RPBE gives a three-coordinated Si dangling-bond site (all three neighbours O) near the interface of SiO$_2$ on a Si(001) substrate, interface model 2 (2.6 Å into the amorphous SiO2 from interface 1, total charge 0, reaction: Si-H + H′2 → Si-H′ + HH′) (remark: one path at one site in one model; the same calculation in HSE06 missed its lab check) a forward reaction barrier of 2.89 eV, a reverse reaction barrier of 2.75 eV and a ΔE$_{rxn}$ of 0.14 eV.

LC-ωPBE predicts that a Si3≡C• dangling bond near the SiO$_2$/4H-SiC polar-face interfaces, model 4 (0.8 Å into the 4H-SiC from interface 2, the C face, (000-1), of 4H-SiC against SiO2, total charge 0, reaction: C• + H2 → C-H + H) (remark: one path at one site in one model; the same calculation in HSE06 missed its lab check) has a forward reaction barrier of 0.64 eV, a reverse reaction barrier of 0.76 eV and a ΔE$_{rxn}$ of -0.12 eV.